Relaxed structures from a DFT study of interstitial O near the interface of amorphous HfO2 on amorphous Al2O3

They can include metastable forms and reference structures, such as a clean host or a free molecule. Learned potentials proposed many of the starting structures, and made any amorphous part.

A periodic cell (Al52Hf40O159, charge +1, net moment 1 μB), relaxed in r2SCAN:
251
Lattice="11 0 0 0 11 0 0 0 23.3476" pbc="T T T"
Al 3.308 7.16 0.037
O 0.757 4.514 0.157
Hf 0.056 6.55 0.259
Hf 1.197 9.497 0.327
Hf 4.697 2.286 0.43
O 2.427 0.166 0.527
O 9.673 3.09 0.52
O 3.752 5.454 0.548
O 7.103 7.259 0.634
Hf 8.173 1.846 0.81
Hf 4.516 9.99 0.982
Hf 8.067 8.942 1.09
O 1.735 7.611 1.207
O 10.04 8.212 1.162
O 4.421 7.816 1.347
O 8.583 10.978 1.464
O 7.494 4.987 1.597
O 0.979 1.933 1.665
Hf 5.393 5.813 1.812
O 6.309 9.811 1.815
O 5.072 3.745 1.935
O 4.416 1.127 2.001
O 10.203 5.639 2.03
Hf 0.07 3.757 2.14
O 0.865 9.889 2.337
O 7.069 1.767 2.619
Hf 2.315 0.69 2.727
O 3.429 9.911 2.671
O 1.668 4.411 3
Hf 2.931 7.97 3.098
Hf 10.695 8.336 3.133
O 8.455 9.05 3.172
Hf 8.463 5.282 3.348
O 3.967 6.271 3.374
Hf 7.36 10.888 3.362
O 9.543 3.481 3.533
O 6.607 6.482 3.469
Hf 5.26 2.594 3.625
O 1.198 7.17 3.739
O 3.446 1.778 4.101
O 9.464 6.99 4.171
O 7.056 3.963 4.306
O 1.204 0.836 4.402
O 8.944 0.544 4.476
O 4.481 4.189 4.557
Hf 2.592 5.111 4.57
Hf 7.504 7.958 4.729
O 6.344 9.744 4.734
Hf 8.377 2.495 5.008
O 3.235 8.443 5.011
O 10.786 9.134 4.989
O 6.426 1.536 5.117
Hf 5.771 5.561 5.419
Hf 10.729 0.091 5.471
O 1.834 3.492 5.523
O 7.815 6.009 5.604
O 5.779 7.545 5.851
Hf 2.566 1.585 6.016
Hf 4.657 9.244 6.049
O 4.108 0.196 6.123
O 10.123 5.1 6.104
O 1.417 6.048 6.081
Hf 10.629 7.176 6.06
O 10.29 2.061 6.166
O 8.552 8.622 6.248
O 3.879 5.625 6.58
O 4.23 2.717 6.74
O 1.381 10.99 6.798
O 8.157 3.193 6.85
Hf 0.657 4.111 7.034
Hf 5.627 1.24 7.121
O 6.34 5.017 7.315
O 0.975 8.192 7.348
Hf 8.444 5.128 7.403
O 9.883 10.634 7.426
O 7.703 0.841 7.468
Hf 7.916 9.853 7.606
Hf 2.606 6.938 7.699
O 5.877 10.125 7.706
O 1.628 2.404 7.821
O 9.629 6.931 7.816
O 3.755 8.662 7.896
Hf 9.402 1.811 8.056
Hf 4.687 4.191 8.071
Hf 0.638 9.941 8.345
O 10.083 3.809 8.432
O 1.569 5.282 8.436
O 5.964 2.638 8.627
O 4.045 0.92 8.793
O 4.141 5.875 9.22
O 10.957 0.848 9.383
O 8.383 9.253 9.403
Hf 4.313 10.013 9.448
O 8.308 5.51 9.459
O 3.466 3.386 9.574
Hf 2.085 1.684 9.681
O 2.118 10.429 9.657
Hf 9.436 7.302 9.829
O 8.757 2.184 9.947
O 2.329 7.267 9.95
O 0.022 8.636 9.91
O 5.752 8.508 10.12
Hf 2.392 5.062 10.261
Hf 5.222 2.061 10.429
O 5.864 0.055 10.475
O 1.131 3.534 10.508
Hf 9.387 4.058 10.486
Hf 4.344 7.231 10.79
O 10.489 5.905 10.94
O 5.505 3.954 11.002
Hf 7.243 9.659 11.094
O 3.516 1.428 11.244
O 3.543 9.063 11.222
Hf 10.132 0.866 11.297
Hf 1.452 8.93 11.389
O 8.399 7.823 11.466
O 1.15 1.341 11.721
O 8.219 0.325 11.802
O 10.159 2.792 11.988
O 3.181 5.898 11.987
O 8.184 4.421 12.087
O 10.889 10.08 12.109
Al 0.883 3.134 12.221
O 6.249 6.575 12.159
Al 6.53 3.966 12.338
O 6.408 2.183 12.7
Al 10.786 6.191 12.682
O 5.242 7.293 12.746
Al 2.672 1.149 12.773
O 1.089 7.419 12.757
O 0.703 4.738 13.059
Al 7.726 7.373 13.068
O 7.092 9.125 13.054
Al 8.086 1.355 13.34
O 2.062 10.399 13.25
O 2.236 2.86 13.385
O 4.2 0.599 13.637
O 9.178 6.289 13.553
Al 2.687 6.586 13.605
O 9.827 0.799 13.653
Al 0.29 10.675 13.87
O 6.595 4.589 13.986
Al 8.407 4.599 14.053
O 3.389 8.165 14.093
Al 5.556 1.536 14.158
O 8.639 2.839 14.276
Al 3.536 9.974 14.285
O 6.977 0.507 14.515
O 4.356 5.813 14.481
Al 1.535 4.059 14.673
Al 6.858 9.739 14.689
O 6.861 7.274 14.762
O 0.854 1.181 14.919
Al 10.219 2.13 14.925
Al 4.917 7.525 14.927
O 1.95 5.81 15.065
Al 5.356 4.573 15.211
O 5.184 9.445 15.193
O 10.777 9.644 15.214
O 10.834 3.824 15.332
O 5.191 2.756 15.428
O 8.202 9.212 15.707
O 8.458 5.198 15.835
O 3.091 10.808 15.803
O 2.401 3.184 16
Al 8.211 7.35 15.979
Al 2.188 1.335 16.06
O 9.981 7.098 16.238
O 9.632 1.227 16.325
Al 9.329 10.429 16.402
Al 10.267 5.197 16.453
Al 0.071 8.468 16.506
O 4.324 7.294 16.619
Al 2.316 6.268 16.797
O 5.856 4.883 16.916
Al 4.312 10.309 17.053
Al 5.522 2.361 17.199
O 1.64 7.929 17.151
O 5.348 0.679 17.422
O 7.256 2.852 17.381
Al 7.645 4.67 17.359
O 0.754 5.514 17.354
O 7.347 7.15 17.523
Al 8.531 1.671 17.595
O 10.381 9.708 17.649
O 8.037 10.996 17.656
O 2.516 1.543 17.764
Al 2.553 3.386 17.787
Al 5.591 7.588 17.792
O 3.212 5.164 17.893
O 9.615 4.397 17.965
O 5.505 9.305 17.988
O 2.94 10.072 18.233
O 4.422 3.15 18.439
Al 4.911 4.966 18.486
Al 2.102 8.651 18.706
Al 6.815 10.289 18.674
O 1.185 3.54 18.951
Al 0.185 5.041 19.028
O 7.626 5.132 19.097
O 9.156 2.072 19.162
O 5.306 6.582 19.185
Al 2.68 0.512 19.282
Al 7.99 6.996 19.298
Al 10.695 10.38 19.26
O 9.706 6.934 19.54
O 7.6 8.889 19.502
O 0.852 0.645 19.562
Al 8.836 3.86 19.614
O 0.684 8.998 19.708
O 1.113 6.269 19.971
O 3.064 7.921 19.955
O 6.697 0.448 20.104
Al 0.992 2.315 20.209
O 2.745 1.996 20.317
O 5.357 4.442 20.294
Al 3.974 3.213 20.413
O 9.446 10.783 20.406
Al 8.268 1.287 20.542
Al -0.001 7.568 20.481
O 10.292 4.247 20.558
O 3.784 10.651 20.555
Al 2.687 6.319 20.794
O 7.851 3.059 20.885
Al 5.719 6.106 21.001
O 7.256 7.002 21.023
O 2.981 4.543 21.133
Al 7.243 8.747 21.215
Al 3.982 8.893 21.156
Al 5.289 0.316 21.271
O 5.07 2.253 21.443
O 5.658 9.386 21.569
Al 6.391 3.505 21.66
O 4.321 6.975 21.737
O 0.474 2.42 21.918
O 0.087 8.106 22.195
Al 9.543 10.637 22.152
O 8.479 1.022 22.318
Al 10.381 3.88 22.358
O 6.385 5.114 22.44
O 1.939 6.358 22.445
O 8.392 9.312 22.446
O 9.45 5.555 22.73
O 3.116 8.966 22.796
Al 2.509 4.568 22.912
O 0.087 10.964 22.891
O 5.188 0.395 23.049
O 2.827 2.804 23.235
Al 1.349 1.553 23.274
O 6.63 2.737 23.309
Al 7.786 5.744 23.336

A periodic cell (Al52Hf40O159, charge +2), relaxed in r2SCAN:
251
Lattice="11 0 0 0 11 0 0 0 23.3476" pbc="T T T"
Al 3.309 7.171 0.047
O 0.754 4.519 0.159
Hf 0.057 6.561 0.246
Hf 4.704 2.283 0.43
Hf 1.203 9.505 0.361
O 9.671 3.094 0.529
O 2.429 0.172 0.558
O 3.754 5.469 0.565
O 7.111 7.269 0.639
Hf 8.181 1.838 0.813
Hf 4.531 9.997 1.003
Hf 8.087 8.945 1.118
O 1.742 7.611 1.207
O 10.072 8.238 1.173
O 4.427 7.837 1.357
O 8.594 10.975 1.489
O 7.494 5.002 1.611
O 0.979 1.939 1.679
Hf 5.388 5.829 1.833
O 5.081 3.761 1.931
O 6.321 9.817 1.851
O 4.433 1.148 2.013
O 10.212 5.671 2.047
Hf 0.077 3.771 2.138
O 0.91 9.851 2.382
O 7.097 1.78 2.634
Hf 2.341 0.714 2.747
O 3.466 9.942 2.705
O 1.678 4.404 3.007
Hf 2.94 8.002 3.097
Hf 10.724 8.27 3.154
O 8.46 9.032 3.199
Hf 8.459 5.286 3.352
O 3.967 6.299 3.37
Hf 7.379 10.896 3.381
O 6.62 6.487 3.516
Hf 5.276 2.641 3.625
O 9.558 3.502 3.552
O 1.249 7.118 3.735
O 3.469 1.819 4.119
O 9.469 6.974 4.219
O 7.069 3.974 4.334
O 1.232 0.859 4.42
O 8.977 0.552 4.482
O 4.487 4.237 4.569
Hf 2.573 5.17 4.556
Hf 7.513 7.95 4.763
O 6.411 9.762 4.823
Hf 8.405 2.503 5.009
O 3.246 8.452 5.023
O 10.82 9.12 4.992
O 6.445 1.548 5.097
Hf 10.763 0.085 5.463
O 1.844 3.538 5.536
Hf 5.763 5.562 5.507
O 7.807 6.008 5.693
O 5.781 7.558 5.888
Hf 2.59 1.648 6.037
O 4.101 0.212 6.128
O 1.41 6.083 6.106
Hf 10.551 7.206 6.148
Hf 4.654 9.258 6.07
O 10.316 2.077 6.171
O 10.113 5.146 6.179
O 8.624 8.569 6.293
O 3.899 5.646 6.666
O 1.415 0.031 6.819
O 4.246 2.756 6.803
O 8.171 3.203 6.863
Hf 5.651 1.246 7.048
Hf 0.681 4.16 7.043
O 7.749 0.841 7.395
O 6.346 5.037 7.425
O 0.921 8.195 7.398
O 9.914 10.639 7.424
Hf 8.425 5.118 7.472
Hf 7.928 9.864 7.587
Hf 2.605 6.951 7.714
O 5.881 10.165 7.729
O 1.629 2.458 7.86
O 3.721 8.709 7.903
Hf 9.422 1.81 8.033
O 9.557 6.891 7.956
Hf 4.736 4.2 8.239
Hf 0.684 9.979 8.35
O 10.071 3.864 8.446
O 1.562 5.321 8.469
O 5.975 2.504 8.587
O 3.986 0.962 8.867
O 4.102 5.982 9.278
O 0.014 0.84 9.387
O 8.408 9.368 9.414
Hf 4.315 10.023 9.457
Hf 2.118 1.691 9.691
O 3.381 3.469 9.704
O 8.189 5.442 9.661
O 2.153 10.414 9.722
Hf 9.501 7.442 9.902
O 0.023 8.723 9.943
O 8.892 2.177 9.961
O 2.243 7.309 10.021
O 5.794 8.571 10.058
Hf 2.291 5.2 10.334
Hf 5.23 2.108 10.424
O 5.741 4.107 10.37
O 5.854 0.138 10.501
O 0.939 3.667 10.548
Hf 9.679 3.997 10.512
Hf 4.511 7.208 10.871
Al 6.983 5.098 11
O 10.53 6.015 10.959
Hf 7.214 9.726 11.081
O 3.64 9.028 11.249
Hf 10.174 0.823 11.294
O 3.548 1.506 11.303
Hf 1.536 8.914 11.401
O 8.41 7.947 11.501
O 1.183 1.381 11.699
O 8.191 0.401 11.84
O 6.247 6.485 11.856
O 8.248 4.403 12.005
O 3.278 5.953 12.025
O 10.166 2.723 12.086
O 10.921 10.082 12.12
Al 0.884 3.144 12.264
Al 10.768 6.261 12.729
Al 2.674 1.167 12.792
O 6.105 2.459 12.757
O 1.13 7.436 12.816
O 5.826 3.911 12.95
Al 7.482 7.343 12.932
O 6.799 9.104 12.979
O 0.67 4.769 13.064
O 2.084 10.38 13.232
Al 8.202 1.316 13.391
O 2.229 2.889 13.408
O 9.087 6.298 13.492
Al 2.758 6.582 13.642
O 4.178 0.604 13.678
O 9.851 0.727 13.709
Al 8.427 4.548 13.873
Al 0.318 10.627 13.893
O 6.583 4.434 14.037
O 3.554 8.166 13.985
O 8.648 2.814 14.249
Al 5.468 1.567 14.265
Al 3.547 9.972 14.289
O 6.922 0.55 14.394
O 4.38 5.852 14.49
Al 6.794 9.762 14.627
Al 1.524 4.072 14.699
O 6.758 7.238 14.675
O 0.875 1.166 14.914
Al 10.247 2.104 14.945
Al 4.913 7.525 15.021
O 1.948 5.819 15.08
O 10.787 9.605 15.229
O 10.82 3.808 15.317
Al 5.241 4.588 15.275
O 5.175 9.486 15.284
O 5.103 2.799 15.47
O 8.173 9.2 15.576
O 8.377 5.178 15.736
O 3.033 10.75 15.807
Al 8.17 7.296 15.871
O 2.372 3.18 16.023
Al 2.189 1.309 16.081
O 9.942 7.062 16.185
O 9.604 1.194 16.312
Al 10.208 5.171 16.419
Al 9.302 10.384 16.367
Al 0.034 8.424 16.522
O 4.328 7.352 16.681
Al 2.232 6.233 16.832
O 5.829 4.889 16.933
Al 4.322 10.271 17.032
Al 5.475 2.373 17.227
O 1.611 7.904 17.164
O 5.28 0.703 17.268
Al 7.633 4.636 17.317
O 7.217 2.825 17.353
O 0.68 5.493 17.355
O 7.351 7.168 17.473
Al 8.487 1.635 17.576
O 10.32 9.666 17.647
O 7.996 10.952 17.611
O 2.497 1.535 17.78
Al 2.521 3.375 17.814
Al 5.613 7.619 17.835
O 9.528 4.346 17.891
O 3.188 5.165 17.898
O 5.524 9.336 18.059
O 2.949 10.058 18.236
O 4.395 3.158 18.466
Al 4.897 4.98 18.51
Al 2.107 8.64 18.707
Al 6.891 10.217 18.731
O 1.14 3.543 18.958
Al 0.13 5.062 19.048
O 9.119 2.041 19.138
O 7.598 5.115 19.063
O 5.32 6.59 19.206
Al 10.683 10.364 19.246
Al 2.677 0.496 19.291
Al 8.012 6.946 19.276
O 9.745 6.823 19.485
O 7.675 8.829 19.527
O 0.843 0.626 19.564
Al 8.796 3.828 19.584
O 0.664 8.973 19.682
O 1.125 6.249 19.975
O 3.058 7.917 19.968
O 6.706 0.425 20.093
Al 0.978 2.303 20.209
O 2.731 1.993 20.318
O 5.35 4.443 20.308
Al 3.964 3.207 20.429
O 9.44 10.769 20.401
Al 8.265 1.275 20.547
O 10.242 4.231 20.541
Al 10.997 7.541 20.463
O 3.782 10.648 20.567
Al 2.689 6.316 20.807
O 7.828 3.039 20.87
Al 5.723 6.1 21.02
O 7.288 6.956 21.028
O 2.981 4.54 21.15
Al 7.267 8.699 21.242
Al 3.986 8.889 21.163
Al 5.298 0.299 21.269
O 5.07 2.241 21.444
O 5.679 9.368 21.538
Al 6.386 3.499 21.666
O 4.327 6.978 21.749
O 0.466 2.423 21.921
Al 9.553 10.623 22.149
O 0.056 8.084 22.171
O 8.491 1.012 22.321
Al 10.369 3.88 22.355
O 6.379 5.105 22.457
O 1.942 6.364 22.453
O 8.4 9.304 22.464
O 9.448 5.548 22.737
O 3.122 8.976 22.807
Al 2.513 4.574 22.928
O 0.092 10.957 22.899
O 5.199 0.383 23.051
O 2.83 2.807 23.247
Al 1.349 1.56 23.286
O 6.637 2.728 23.313
Al 7.783 5.747 23.34

A periodic cell (Al52Hf40O159, charge -1, net moment 1 μB), relaxed in r2SCAN:
251
Lattice="11 0 0 0 11 0 0 0 23.3476" pbc="T T T"
O 0.777 4.502 0.151
Hf 0.057 6.535 0.228
Hf 1.189 9.472 0.337
Hf 4.716 2.307 0.447
O 9.695 3.065 0.514
O 3.764 5.443 0.501
O 2.428 0.138 0.552
O 7.126 7.237 0.633
Hf 8.182 1.84 0.814
Hf 4.495 9.985 0.957
O 1.76 7.569 1.134
O 10.051 8.215 1.128
Hf 8.059 8.934 1.063
O 4.415 7.825 1.308
O 8.599 10.972 1.462
O 7.493 4.931 1.562
O 1.006 1.925 1.684
O 6.308 9.827 1.758
Hf 5.334 5.826 1.852
O 4.396 1.179 2.026
O 5.062 3.771 1.959
O 10.203 5.64 2.009
Hf 0.074 3.756 2.156
O 0.91 9.761 2.362
O 7.039 1.748 2.594
O 3.466 9.935 2.672
Hf 2.352 0.72 2.789
Hf 2.855 7.999 3.049
O 1.638 4.367 3.068
Hf 10.633 8.248 3.135
O 8.407 8.994 3.144
Hf 8.397 5.22 3.308
O 3.865 6.278 3.303
Hf 7.354 10.874 3.348
O 9.533 3.452 3.525
O 6.586 6.43 3.453
O 1.165 7.106 3.65
Hf 5.243 2.635 3.663
O 3.425 1.862 4.148
O 9.365 6.902 4.187
O 7.064 3.939 4.312
O 1.218 0.836 4.439
O 8.928 0.538 4.466
O 4.458 4.232 4.626
Hf 2.535 5.185 4.628
Hf 7.387 7.897 4.698
O 6.303 9.722 4.678
O 10.727 9.108 4.936
Hf 8.346 2.485 5.038
O 3.103 8.494 4.958
O 6.404 1.529 5.108
Hf 10.724 0.057 5.469
O 1.831 3.526 5.622
Hf 5.616 5.532 5.709
O 7.652 6.032 5.797
O 5.671 7.562 5.798
O 4.088 0.223 5.994
O 1.219 6.09 6.024
Hf 4.559 9.259 5.986
Hf 10.406 7.165 6.105
Hf 2.571 1.645 6.159
O 10.195 2.045 6.22
O 9.984 5.053 6.191
O 8.507 8.55 6.188
O 3.71 5.918 6.447
O 1.334 0.021 6.848
O 8.011 3.178 6.88
O 4.242 2.756 7.016
Hf 5.564 1.185 7.108
Hf 0.573 4.091 7.088
O 0.78 8.245 7.321
O 9.827 10.524 7.303
O 7.664 0.781 7.461
Hf 8.332 5.095 7.506
O 6.165 4.977 7.567
Hf 2.41 7.022 7.605
Hf 7.876 9.792 7.552
O 5.835 10.047 7.616
O 3.639 8.691 7.812
O 1.533 2.385 7.933
O 9.504 6.92 7.881
Hf 9.297 1.82 8.08
O 1.458 5.352 8.368
Hf 0.527 9.972 8.39
O 9.983 3.764 8.493
O 3.852 0.655 8.554
O 5.97 2.271 8.783
Hf 4.898 3.981 8.804
O 10.528 0.672 9.357
O 8.323 9.239 9.367
Hf 4.271 9.873 9.406
O 8.263 5.526 9.535
O 4.201 5.879 9.457
Hf 2.454 1.658 9.698
O 3.084 3.624 9.673
O 2.131 7.339 9.83
O 2.032 10.389 9.78
O 8.378 2.39 9.926
Hf 9.341 7.389 9.87
O 5.78 8.42 10.044
O 10.914 8.715 9.968
Hf 2.139 5.327 10.267
O 5.882 10.943 10.326
Hf 9.402 4.193 10.608
Hf 6.522 1.844 10.65
O 5.817 3.831 10.721
O 0.598 4.124 10.684
Hf 4.595 7.085 10.973
O 3.959 1.7 11.08
O 10.27 6.155 11.137
Hf 7.192 9.578 11.08
O 3.618 8.931 11.205
Hf 10.257 0.764 11.321
O 1.189 1.611 11.347
Hf 1.525 8.97 11.381
O 8.187 7.8 11.476
O 8.187 0.351 11.675
O 9.993 2.662 12.009
O 3.087 6.018 12.025
O 10.947 10.109 12.149
Al 0.698 3.221 12.181
O 8.143 4.516 12.2
O 5.993 6.272 12.193
Al 6.272 4.342 12.394
Al 3.55 2.192 12.697
O 6.789 2.262 12.673
Al 10.597 6.338 12.856
O 1.002 7.466 12.866
Al 7.353 7.223 12.979
O 6.745 9.063 12.992
O 2.116 3.111 13.249
O 2.059 10.126 13.239
O 0.346 4.793 13.283
Al 8.272 1.426 13.364
O 4.742 3.348 13.382
O 4.301 0.745 13.545
Al 2.567 6.789 13.533
O 9.911 0.748 13.7
O 8.962 6.475 13.715
O 3.623 8.174 13.936
Al 0.444 10.656 13.912
Al 5.704 1.713 14.071
Al 8.403 4.575 14.077
Al 3.598 10.11 14.129
O 6.652 4.615 14.17
O 7.062 0.517 14.422
O 8.792 2.857 14.388
O 4.418 5.793 14.524
Al 6.848 9.761 14.628
Al 1.522 4.141 14.676
O 6.705 7.294 14.756
O 0.964 1.215 14.886
Al 10.339 2.104 15.008
O 2.169 5.862 15.032
Al 4.921 7.565 15.003
Al 5.201 4.234 15.073
O 5.198 9.52 15.272
O 10.841 9.653 15.256
O 10.981 3.74 15.543
O 5.351 2.508 15.639
O 8.238 9.173 15.569
O 3.205 10.885 15.712
Al 8.268 7.264 15.782
O 2.607 3.26 15.892
O 8.542 5.164 15.886
Al 2.331 1.398 15.961
O 10.046 7.065 16.217
O 9.735 1.172 16.37
Al 9.336 10.384 16.361
Al 10.328 5.176 16.521
Al 0.085 8.454 16.53
O 4.248 7.267 16.633
Al 2.449 6.319 16.826
O 5.779 4.806 16.867
Al 4.372 10.284 16.968
O 1.671 7.945 17.147
Al 7.527 4.712 17.288
O 0.887 5.517 17.31
Al 5.624 2.264 17.353
O 7.371 7.1 17.4
O 7.335 2.857 17.478
Al 8.605 1.646 17.598
O 8.015 10.994 17.581
O 5.406 0.586 17.685
O 2.573 1.58 17.682
Al 2.624 3.404 17.736
Al 5.628 7.536 17.74
O 10.336 9.656 17.665
O 3.259 5.159 17.941
O 5.497 9.231 17.922
O 9.809 4.419 18.061
O 2.964 10.094 18.144
O 4.456 3.113 18.477
Al 4.952 4.928 18.481
Al 6.723 10.352 18.596
Al 2.148 8.685 18.682
O 1.294 3.517 18.944
Al 0.303 4.99 19.002
O 7.688 5.145 19.02
O 5.363 6.556 19.142
Al 2.726 0.524 19.203
O 9.236 2.044 19.164
Al 7.999 7.035 19.222
Al 10.717 10.377 19.237
O 7.542 8.921 19.42
O 0.887 0.649 19.484
O 9.691 7.059 19.539
Al 8.904 3.87 19.57
O 0.744 9.023 19.701
O 1.128 6.28 19.934
O 3.108 7.912 19.906
O 6.738 0.442 20.122
Al 1.027 2.293 20.2
O 2.778 1.955 20.309
O 5.387 4.441 20.278
Al 3.994 3.194 20.392
O 9.486 10.771 20.406
Al 8.305 1.286 20.531
Al 0.024 7.591 20.454
O 3.825 10.632 20.49
O 10.363 4.212 20.568
O 7.883 3.067 20.834
Al 2.712 6.308 20.751
Al 5.757 6.109 20.972
O 7.269 7.031 20.965
O 2.998 4.524 21.101
Al 7.254 8.778 21.144
Al 4.005 8.89 21.126
Al 5.303 0.321 21.26
O 5.102 2.252 21.419
Al 6.424 3.498 21.628
O 5.67 9.391 21.579
O 4.339 6.965 21.697
O 0.515 2.381 21.919
O 0.102 8.101 22.174
Al 9.553 10.631 22.151
O 8.506 1.031 22.311
Al 10.412 3.847 22.356
O 6.431 5.113 22.387
O 1.948 6.336 22.39
O 8.387 9.316 22.415
O 9.457 5.528 22.714
O 3.114 8.962 22.751
Al 2.519 4.557 22.878
O 0.085 10.949 22.916
O 5.15 0.415 23.04
O 2.848 2.795 23.226
Al 1.374 1.533 23.297
O 6.647 2.736 23.289
Al 7.795 5.723 23.331
Al 3.308 7.151 23.343
